Formula & Symmetry & System & Method & Remark & Calculated bandgap [eV] \\
\hline
Pd5Se(100) slab & C2/m & t_film = 3.8 Å & DFT-PBEsol & - & 0.00 \\
MnLiKCl6(11-20) slab & P312 & t_film = 9.3 Å & DFT-HSE06 & doubtful: the cell's symmetry or starting geometry may have kept it from a lower structure & 0.62 \\
RuCrTa6 & I4/mmm & - & DFT-PBEsol & - & 0.00 \\
Rh3Ru & P6_3/mmc & - & DFT-HSE06 & - & 0.00 \\
SnGe2Se2Te(110) slab & Cmc2_1 & t_film = 5.7 Å & TPSS & - & 1.00 \\
CsLiSnCl6 & P312 & - & sX-LDA & - & 4.11 \\
NiScSi & Imma & - & DFT-HSE06 & - & 0.00 \\
Ba3MgCd3Au4 & Cm & - & DFT-PBEsol & - & 0.00 \\
W2SrS6 & C2/m & - & WC & - & 0.57 \\
HfIn2Se3 & P2_1/m & - & HISS+SOC & - & 0.67 \\
ordered Mg0.25Zn0.75Se0.25S0.25Te0.5 & C2 & - & DFT-r2SCAN & - & 1.73 \\
TiY8(100) slab & I4/mmm & t_film = 10.4 Å & DFT-HSE06 & - & 0.00 \\